Q: What does HSE06 (partly with r2SCAN force constants) + T-matrix give for Sr on C's site in C (Fd-3m) (charge +1, 3 unpaired electrons) (remark: not checked against measurements; leaves out scattering by the defect's spin or reorientation; from a small supercell, whose images affect the defect strongly)?
A: The lowest resonant phonon-scattering frequency (sharp or broad, from the scattering phase shifts) is 4.0 THz.

Q: What does PBEsol (partly with r2SCAN force constants) + T-matrix give for interstitial Li in diamond cubic Si (Fd-3m) (charge +1) (remark: not checked against measurements)?
A: The lowest resonant phonon-scattering frequency (sharp or broad, from the scattering phase shifts) is 6.4 THz.

Task: estimate the PBEsol (partly with r2SCAN force constants) + T-matrix result for a B-for-Sb substitution in cubic aluminum antimonide (q = -2) (remark: not checked against measurements; the defect's scattering is probably a little low; a charged defect's resonance can depend on the cell's size).
Answer: lowest resonant phonon-scattering frequency (sharp or broad, from the scattering phase shifts) 2.9 THz

Q: What does HSE06 (partly with r2SCAN force constants) + T-matrix give for an Al-for-Zn substitution in zinc telluride (F4̄3m) (q = +1) (remark: not checked against measurements; the defect's scattering is probably a little low; a charged defect's resonance can depend on the cell's size)?
A: The lowest resonant phonon-scattering frequency (sharp or broad, from the scattering phase shifts) is 2.4 THz.

Q: What does HSE06 (partly with r2SCAN force constants) + T-matrix give for Re on Mg's site in MgO (Fm-3m) (charge -1) (remark: not checked against measurements; the defect's scattering is probably a little low; a charged defect's resonance can depend on the cell's size)?
A: The lowest resonant phonon-scattering frequency (sharp or broad, from the scattering phase shifts) is 4.3 THz.

Q: What does HSE06 (partly with r2SCAN force constants) + T-matrix give for a Br substitutional in alpha-germanium (q = +1) (remark: not checked against measurements; rough, as its electronic state depends on the k-points; rough, as an atom is too loosely held to be harmonic)?
A: The lowest resonant phonon-scattering frequency (sharp or broad, from the scattering phase shifts) is 1.4 THz.

Task: estimate the PBEsol (partly with r2SCAN force constants) + T-matrix result for Ga on C's site in 4H-SiC (P63mc) (4H polytype, hexagonal (h) C site, charge +2, 3 unpaired electrons) (remark: not checked against measurements; the defect's scattering is probably a little low; a charged defect's resonance can depend on the cell's size; leaves out scattering by the defect's spin or reorientation; from a small supercell, whose images affect the defect strongly).
Answer: lowest resonant phonon-scattering frequency (sharp or broad, from the scattering phase shifts) 3.9 THz

Q: What does HSE06 (partly with r2SCAN force constants) + T-matrix give for a Ta-for-In substitution in hexagonal indium nitride (q = +2) (remark: not checked against measurements; the defect's scattering is probably a little low; a charged defect's resonance can depend on the cell's size; from a small supercell, whose images affect the defect strongly)?
A: The lowest resonant phonon-scattering frequency (sharp or broad, from the scattering phase shifts) is 5.6 THz.